Calculated properties

We ran r2SCAN on the ZnBaSi (11-20) surface (space group P6₃/mmc) (film thickness 6.4 Å) and found that its work function is 3.2 eV.
When the Ru₄MoTi₅ (101) surface (space group P4/mmm) (film thickness 12.0 Å) is calculated with r2SCAN, the work function is 3.7 eV.